DFT results

r2SCAN predicts that Na$_3$PaF$_8$ (I4/mmm) (under uniaxial strain of +1.2% in the [001] direction) (remark: doubtful) has a hole effective mass (harmonic mean over directions) of 2.924 m₀. PW91 gives ScZnAlO$_4$ (R3m) (remark: doubtful) a hole effective mass (harmonic mean over directions) of 1.957 m₀. r2SCAN gives KCNTe (Pbcm) a hole effective mass (harmonic mean over directions) of 1.796 m₀. PBE gives ScInO3 (I4/mcm) a hole effective mass (harmonic mean over directions) of 0.822 m₀. PBE gives TaNb2VO10 (Pm) (at 3 GPa) a hole effective mass (harmonic mean over directions) of 2.368 m₀. PBE predicts that AlGa3SbP3 (R3m) (on the lattice of AlGa3AsP3) has a hole effective mass (harmonic mean over directions) of 0.202 m₀. PBEsol predicts that Mg$_2$Zn$_3$O$_5$ (Imm2) ((010) in-plane biaxial strain of -1.5%) has a hole effective mass (harmonic mean over directions) of 1.238 m₀, a ΔE vs. the undeformed cell of 3.812 meV per atom and an average in-plane stress (σ$_{xx}$ + σ$_{yy}$)/2 (tensile > 0) of -3.235 GPa. PBEsol predicts that GeSn$_2$N$_4$ (Pm) (remark: doubtful) has a hole effective mass (harmonic mean over directions) of 1.984 m₀. PBE predicts that Hf$_3$ZrO$_8$ (P-4m2) ((001) in-plane biaxial strain of -2.4%) (remark: doubtful) has a hole effective mass (harmonic mean over directions) of 1.206 m₀. rSCAN gives SrAl2SnO6 (P-3m1) (remark: doubtful) a hole effective mass (harmonic mean over directions) of 3.760 m₀. SCAN predicts that NaLiS$_2$ (P6$_3$/mmc) has a hole effective mass (harmonic mean over directions) of 0.822 m₀. PBE+D3 predicts that a 2D sheet of TeI (+1.5% equibiaxial in-plane strain) has a hole effective mass (harmonic mean over directions) of 1.160 m₀. GLLB-SC gives InAl2P3 (Cmc21) (-2.25% biaxial strain in the (001) plane) a hole effective mass (harmonic mean over directions) of 0.421 m₀. r2SCAN predicts that Li$_2$TaAsO$_6$ (R3) has a hole effective mass (harmonic mean over directions) of 2.194 m₀. PBEsol predicts that InGa$_3$P$_4$ (P3m1) (constrained to the InGa$_3$As$_4$ lattice) has a hole effective mass (harmonic mean over directions) of 0.159 m₀. PBEsol predicts that ZrMoO$_5$ (Pm) ((010) in-plane biaxial strain of -2%) has a hole effective mass (harmonic mean over directions) of 1.895 m₀, a ΔE vs. the undeformed cell of 12.79 meV per atom and an average in-plane stress (σ$_{xx}$ + σ$_{yy}$)/2 (tensile > 0) of -7.512 GPa.